Mg2ZrAu [Pnma] | r2SCAN | crystal density 6.72 g cm⁻³ | E_compound − E_competing phases 132 meV/atom | E_coh 3.42 eV/atom | N(EF) 0.54 per eV per atom
LiHgIn3Bi4 [P-43m] | r²SCAN+rVV10 | rigidity modulus 12 GPa | Young's modulus 32 GPa
Zr2AgSi [P-1] | r2SCAN | formation energy per atom -0.6 eV/atom
LiNbFeGa [F-43m] | r2SCAN | formation energy per atom -0.1 eV/atom
Cr3Co3C [Fd-3m] | r2SCAN | crystal density 7.37 g cm⁻³ | E_coh 4.46 eV/atom | N(EF) 0.737 per eV per atom
GaTi2TaO8 [Pc] | r²SCANh | net magnetic moment μ 0.0 Bohr magnetons per atom
Y2MnRh4B4 [Fmmm], j: 0.55, double counting: fixed, bands: r2scan, kelvin: 600 | r²SCAN+DMFT at 600 K with J = 0.55 eV and a fixed double counting, paramagnetic | paramagnetic DMFT band gap 0.0 eV | largest persistent on-site moment along one axis in the paramagnetic DMFT solution 0.75 μ_B | largest unscreened (instantaneous) local moment along one axis within DMFT 1.91 μ_B
ZrTi3C2 [P-3m1] | r2SCAN (remark: the magnetic order is undecided) | net magnetic moment μ 0.1 Bohr magnetons per atom
Y3AlSb4 [Pnma] | r²SCAN+rVV10 | formation energy per atom -0.9 eV/atom
ScIrSbTe5 [P4/nmm] | r²SCAN+rVV10 | net magnetic moment μ 0.0 Bohr magnetons per atom
YAg2ScO4 [P2/c] | r2SCAN | crystal density 5.68 g cm⁻³ | E_compound − E_competing phases 16 meV/atom | E_coh 5.63 eV/atom
ScHg2Sn [P4/mmm] | r²SCAN+rVV10, Reuss's bound at 300 K | Reuss bulk modulus KR at 300 K (r2SCAN) 68.9 GPa
CuSc3O5 [P-1] | r2SCAN | formation energy per atom -3.2 eV/atom
Cu4MgO5 [I4/m] | r2SCAN | bulk elastic modulus 122 GPa
Bi3SbTe6 [P21/m], (20-3) surface plane | r²SCAN+rVV10 (remark: may be polar) | surface energy 0.3 J/m^2
K2SnO3 [Pnma] | HSE06 | computed band gap Eg 4.0 eV
B4CN4 [Cm] | HSE06 | computed band gap Eg 2.4 eV
Al2Ge2O7 [P-1] | r2SCAN | rigidity modulus 138 GPa | Young's modulus 347 GPa
CdGeN2 [Pna21] | HSE06 | computed band gap Eg 2.3 eV
TiCrGe [P4/nmm] | r2SCAN | computed band gap Eg 0.0 eV
GeRu2O7 [Pnma] | r²SCAN+rVV10 | formation energy per atom -1.2 eV/atom
Mo3Fe3CH2 [Fd-3m] | r2SCAN | net magnetic moment μ 0.9 Bohr magnetons per atom
WFe3P2 [Pmn21], (110) surface plane | r2SCAN | surface energy 1.9 J/m^2
Y3SbO7 [Amm2] | r²SCAN+rVV10 | computed direct gap Eg^dir 4.10 eV